Computed values

SnF3(OH)2(H2O)⁻ (aq), octahedral coordination, spin singlet
functional: B3LYP-D4/C-PCM with no outer waters
shortest Sn–F bond distance: 2.013 angstrom
longest bonded Sn–F distance: 2.028 angstrom
tin–hydroxide bond length: 2.016 angstrom
Sn–Ow bond distance: 2.290 angstrom